At the GGA-PBEsol level, Pt₂Cu₂Zn in R-3m, no. 166 shows a bulk modulus of 199 GPa.